First-principles data

TaNiPd (space group Pmmn) was studied in PBEsol, where its DOS within ~0.4 eV of E$_F$ equals 0.529 states/eV per atom. Within PBEsol, Sr$_4$Ru$_2$CoNiSi$_4$ (space group Aem2) is found to have a DOS within ~0.4 eV of E$_F$ of 0.648 states/eV per atom and an energy relative to the I$\bar{4}$2m ordering of 6.955 meV/atom. TiCr6Ge6 (space group P6/mmm) was studied in SCAN, where its DOS within ~0.4 eV of E$_F$ equals 0.777 states/eV per atom. CaLaPt$_2$Ni$_6$B$_2$ (space group P6/mmm) (+1% biaxial strain in the (0001) plane) was studied in r2SCAN, where its DOS within ~0.4 eV of E$_F$ equals 0.438 states/eV per atom, its elastic strain energy equals 2.550 meV/atom and its average in-plane stress (tensile positive) equals 3.016 GPa. Ti$_6$C$_5$Se (space group C2/m) was studied in AM05, where its DOS within ~0.4 eV of E$_F$ equals 0.319 states/eV per atom. SrNiPdGaSi (space group Pma2) was studied in PBEsol, where its DOS within ~0.4 eV of E$_F$ equals 0.607 states/eV per atom. Ta$_3$Nb$_4$C$_2$N$_5$ (space group R3m) (at 8 GPa) was studied in r2SCAN, where its DOS within ~0.4 eV of E$_F$ equals 0.359 states/eV per atom. FeCo$_3$Si$_2$ (space group C2/m) (C2/m order with 47% unlike pairs) was studied in PBEsol, where its DOS within ~0.4 eV of E$_F$ equals 0.901 states/eV per atom, its spin polarization near the Fermi level equals -38.14 % and its max. atomic spin moment m$_s$ equals 2.450 Bohr magnetons. C$_{26}$H$_{12}$Cl$_4$GaTe$_{14}$ (space group P2$_1$/m) was studied in r2SCAN+D3(BJ) (remark: doubtful: the average over energy may be far from the value at the Fermi level itself, and can even change the other way), where its DOS within ~0.4 eV of E$_F$ equals 0.060 states/eV per atom. MgFeIr (space group Imma) (spins up-up-down-down) was studied in BEEF-vdW, where its DOS within ~0.4 eV of E$_F$ equals 0.893 states/eV per atom, its max. atomic spin moment m$_s$ equals 2.237 Bohr magnetons and its total energy with respect to the ferromagnetically initialised state equals 22.48 meV per Fe atom. TaNb2WSe8 (space group P-6m2) was studied in GFN1-xTB (tight binding), where its DOS within ~0.4 eV of E$_F$ equals 0.786 states/eV per atom. Within HSE06, Mo$_2$As$_2$P (space group Amm2) is found to have a DOS within ~0.4 eV of E$_F$ of 0.211 states/eV per atom.